[r2SCAN+rVV10] Br2Cl6Zr (space group C2/c): effective electron mass at 3° to the c direction = 2.8 m_e, conduction-band effective mass along b = 13 m_e, conduction-band effective mass 3° off the bc-plane normal = 14 m_e
[DFT (r2SCAN)] Cs3Ga4In5 (space group I-4m2): effective mass of electrons = 0.13 m_e